Simulation summary

a-InGaZnO4 model prepared by cooling at 3 K/ps, O atom (neighbours Ga at 1.89 Å (which has 5 O), In at 2.17 Å (6 O), In at 2.24 Å (6 O), In at 2.36 Å (6 O)), quenched structure 4, no defects / r2SCAN ΔSCF (remark: not checked against measurements; a learned potential made the glass) / O 1s chemical shift in binding energy, referenced to the average of all O sites in the defect-free film: 0.05 eV